Within r²SCAN, Mg5Zn3 in I4/mmm is found to have a mean Bader basin volume (Mg) of 9.1 Å³ and a mean Bader basin volume (Zn) of 34.5 Å³. Within r²SCAN, NaLiPbO3 in C2/m is found to have a mean Bader charge (Na) of 0.87 e, a mean Bader charge (Li) of 0.91 e, a mean Bader charge (Pb) of 2.04 e and a mean Bader charge (O) of -1.27 e. Ga$_{2}$NiMn in P4/mmm was studied in r²SCAN, where its mean interband ε2 from 800 to 2500 nm equals 20. C$_{28}$H$_{18}$Cl$_{6}$Cu$_{2}$N$_{2}$O$_{16}$ in P-1 was studied in r²SCAN+rVV10, where its net magnetic moment equals 0.00 μB/atom. ULa$_{2}$Tl$_{3}$S$_{6}$ in C2/m was studied in r²SCAN+rVV10, where its electron mass (at 2° from the normal to the bc plane) equals 1.0 m_e, its electron mass (along b) equals 1.8 m_e and its electron mass (at 2° from c) equals 3.0 m_e. Within r²SCAN, SnRu$_{5}$Sc$_{6}$ in Immm is found to have an interband ε2 (0.5 eV) of 88, an interband ε2 (0.75 eV) of 66, an interband ε2 (1 eV) of 32, an interband ε2 (1.25 eV) of 24, an interband ε2 (1.5 eV) of 20 and an interband ε2 (2 eV) of 14. Within r²SCAN+rVV10, HoTlS$_{2}$ in R-3m is found to have a mean Bader basin volume (Tl) of 29.1 Å³, a mean Bader basin volume (Ho) of 15.2 Å³ and a mean Bader basin volume (S) of 28.6 Å³. TcLa$_{6}$Br$_{10}$ in P-1 was studied in r²SCAN+rVV10 shifted to the HSE06 gap, where its calculated onset above band gap equals 0.04 eV, its onset of direct absorption at 10 per μm equals 1.69 eV, its direct absorption at 589 nm equals 13 per μm and its efficiency of an ideal solar cell 0.5 μm thick by direct absorption equals 25.1 %.